Crystal  Space group  System  Theory  Remark  Result
EuAgP  P63/mmc, #194  -  PBEsol  -  electronic density of states near the Fermi level (within about 0.4 eV) 2.275 states/eV per atom; near-EF spin polarization 97.32 %; largest local spin magnetic moment μ_spin 6.825 μ_B
Sr2Au2Al  C2/m, #12  V_Sr^× center (8-fold site), 30-atom host supercell  r2SCAN  -  electronic density of states near the Fermi level (within about 0.4 eV) 0.574 states/eV per atom
Ti4NiAl7  Immm, #71  B_i^× center, 36-atom host supercell  vdW-DF3-opt2  -  electronic density of states near the Fermi level (within about 0.4 eV) 0.536 states/eV per atom
HfCo2  Fd-3m, #227  V_Co^× center, 24-atom host supercell  SCAN  -  electronic density of states near the Fermi level (within about 0.4 eV) 0.719 states/eV per atom; near-EF spin polarization -18.98 %; cell spin magnetic moment 14.22 μ_B; largest local spin magnetic moment μ_spin 1.241 μ_B
UCr6P4  P-6m2  -  PBEsol  -  electronic density of states near the Fermi level (within about 0.4 eV) 1.188 states/eV per atom
BaZnIn  C2/m, #12  In_i^× center, 24-atom host supercell  r2SCAN+SOC  -  electronic density of states near the Fermi level (within about 0.4 eV) 0.503 states/eV per atom
HfTi3Mo4C8  P-1, #2  Si_C center (site 2 of 3), site fraction 1/24  PBEsol  doubtful: the cell isn't fully relaxed  electronic density of states near the Fermi level (within about 0.4 eV) 0.332 states/eV per atom
CrAu6In  P4/mmm, #123  Au_In^× center, 32-atom host supercell  AM05  not the ground state  electronic density of states near the Fermi level (within about 0.4 eV) 0.417 states/eV per atom; near-EF spin polarization 3.66 %; cell spin magnetic moment 16.48 μ_B; largest local spin magnetic moment μ_spin 3.695 μ_B
Sc5PtPd2  Fmmm, #69  Sc_Pt^× center, 32-atom host supercell  HSE06  -  electronic density of states near the Fermi level (within about 0.4 eV) 0.772 states/eV per atom
TaTi2SnS8  C2/m, #12  V_S^× center (site 2 of 4), 24-atom host supercell  r2SCAN  -  electronic density of states near the Fermi level (within about 0.4 eV) 0.540 states/eV per atom
VTiCN  R3m, #160  -  r2SCAN  -  electronic density of states near the Fermi level (within about 0.4 eV) 0.498 states/eV per atom
ordered Pd2In0.5Ga2.5  Cm, #8  -  PBEsol  -  electronic density of states near the Fermi level (within about 0.4 eV) 0.274 states/eV per atom; energy relative to the composition-weighted average of Pd2In3 and Pd2Ga3 in their P-3m1 forms 9.844 meV/atom